Calculated properties

rev-vdW-DF2 predicts that the elementary step CH₃C(CH)CH₃* → CH₃C(CH)CH₂* + H* on Si-terminated MoSi₂(101̄1) (hexagonal phase) (remark: not checked against measurements) has a reaction energy (each species adsorbed separately) of -0.33 eV. rev-vdW-DF2//r2SCAN+rVV10 predicts that the reaction Ru(tmm)(CO)3 → Ru(tmm)(CO)2* + CO (Ru(tmm)(CO)3 = tricarbonyl(trimethylenemethane)ruthenium) at a full inhibitor layer of trimethoxy(propyl)silane (bound by Si(nPr)(OMe)3 + H* → SiC5H13O2* + CH4O; 2.0 per nm²), less one molecule per cell, on amorphous WO₃ slab with a surface OH density of 4.1 per nm², modeling the native oxide on tungsten (1.46 nm² surface unit cell) (remark: not checked against measurements; from a constrained structure, not a true saddle; one patch of a glass that a learned potential made) has a transition-state energy (relative to the separated reactants) of 1.50 eV, an activation barrier (from the adsorbed state) of 2.25 eV and a shift of the transition-state energy by the inhibitor (inhibited less uninhibited surface, each at its best site) of 0.44 eV. rev-vdW-DF2 gives the reaction Ir(EtCp)(chd)(g) + 9/2 CH3CH(CH3)OH(g) → Ir(s) + 9/2 CH3C(CH3)O(g) + 13/2 C2H4(g) (chd: 1,3-cyclohexadiene) (remark: this method missed its lab check, putting depositions too far uphill) an electronic reaction energy of 4.42 eV, a reaction free energy with each gas at 1 bar (200 °C) of -1.15 eV, a reaction free energy with each gas at 1 bar (300 °C) of -2.16 eV and a reaction free energy with each gas at 1 bar (400 °C) of -3.17 eV. rev-vdW-DF2 gives cyclo[CH(SiH2)CHCHCHCH] adsorbed on Si-terminated C49-TiSi2(021) (axes a < c < b) a net Bader charge on the adsorbate of -2.50 e, a work function change on adsorption (one adsorbate per 1.36 nm²) of -0.53 eV and a highest harmonic wavenumber of the adsorbate of 2951 cm-1.